Computed values

| Compound | Symmetry | System | Theory | Calculated lowest direct band-gap energy E_dir [eV] |
|---|---|---|---|---|
| Cs₂PbS₃ (cesium lead sulfide) | Cmcm | - | DFT (PBE) | 0.555 |
| Sn7ZnO8 | Cm | +2% uniaxial strain along [100] | HSE06@PBE | 1.317 |